formula; symmetry; theory; result
LaYO2(CN2); P3m1; DFT (r2SCAN); "mean on-site interatomic force constant (IFC) for La 234 N/m; mean on-site interatomic force constant (IFC) for Y 199 N/m; mean on-site interatomic force constant (IFC) for C 856 N/m; mean on-site interatomic force constant (IFC) for O 159 N/m; mean on-site interatomic force constant (IFC) for N 476 N/m"
Cs2AgVS4; Fddd; r2SCAN+rVV10; "mean on-site interatomic force constant (IFC) for Cs 30 N/m; mean on-site interatomic force constant (IFC) for Ag 71 N/m; mean on-site interatomic force constant (IFC) for V 380 N/m; mean on-site interatomic force constant (IFC) for S 128 N/m"
FeY2O5; Pnma; r2SCAN+U; "mean on-site interatomic force constant (IFC) for Y 196 N/m; mean on-site interatomic force constant (IFC) for Fe 383 N/m; mean on-site interatomic force constant (IFC) for O 172 N/m"
KCr(C2O4)2·2H2O; C2/m; r2SCAN+U; "mean on-site interatomic force constant (IFC) for K 25 N/m; mean on-site interatomic force constant (IFC) for Cr 447 N/m; mean on-site interatomic force constant (IFC) for H 235 N/m; mean on-site interatomic force constant (IFC) for C 862 N/m; mean on-site interatomic force constant (IFC) for O 461 N/m"
ordered Cs0.4Na0.2Li0.4I; C2/m; r2SCAN+rVV10; "mean on-site interatomic force constant (IFC) for Cs 25 N/m; mean on-site interatomic force constant (IFC) for Na 22 N/m; mean on-site interatomic force constant (IFC) for Li 32 N/m; mean on-site interatomic force constant (IFC) for I 33 N/m"
monoclinic gallium(III) sulfide; -; DFT (r2SCAN); "mean on-site interatomic force constant (IFC) for Ga 183 N/m; mean on-site interatomic force constant (IFC) for S 154 N/m"
CoCaSi2O6; C2/c; r2SCAN+U; "mean on-site interatomic force constant (IFC) for Ca 129 N/m; mean on-site interatomic force constant (IFC) for Co 184 N/m; mean on-site interatomic force constant (IFC) for Si 725 N/m; mean on-site interatomic force constant (IFC) for O 317 N/m"
BiAgOF2; Cmcm; DFT (r2SCAN); "mean on-site interatomic force constant (IFC) for Ag 76 N/m; mean on-site interatomic force constant (IFC) for Bi 198 N/m; mean on-site interatomic force constant (IFC) for O 146 N/m; mean on-site interatomic force constant (IFC) for F 60 N/m"
InVF4; C2/c; r2SCAN+U; "mean on-site interatomic force constant (IFC) for In 37 N/m; mean on-site interatomic force constant (IFC) for V 376 N/m; mean on-site interatomic force constant (IFC) for F 110 N/m"
SnHf3O8; P2; DFT (r2SCAN); "mean on-site interatomic force constant (IFC) for Hf 366 N/m; mean on-site interatomic force constant (IFC) for Sn 404 N/m; mean on-site interatomic force constant (IFC) for O 222 N/m"
BiSb2Te3; P-3m1; r2SCAN+rVV10; "mean on-site interatomic force constant (IFC) for Bi 71 N/m; mean on-site interatomic force constant (IFC) for Sb 77 N/m; mean on-site interatomic force constant (IFC) for Te 66 N/m"
ZrNH3F4; P-1; r2SCAN+rVV10; "mean on-site interatomic force constant (IFC) for Zr 440 N/m; mean on-site interatomic force constant (IFC) for N 855 N/m; mean on-site interatomic force constant (IFC) for H 276 N/m; mean on-site interatomic force constant (IFC) for F 132 N/m"